Simulation summary

crystal & symmetry & theory & remark & result \\
\hline
Er(OH)Se & Pnma, #62 & r²SCAN+rVV10 & - & volume 15.9 Å³ per atom \\
MoCoPt2 & Pmma, #51 & r2SCAN meta-GGA & the magnetic order is undecided & net magnetic moment 0.00 μB per atom \\
BeCrO3 & Pmn2_1, #31 & r2SCAN meta-GGA & - & volume 8.4 Å³ per atom \\
Sb4Si2Te3 & P-3m1, #164 & r²SCAN+D4 & - & net magnetic moment 0.00 μB per atom \\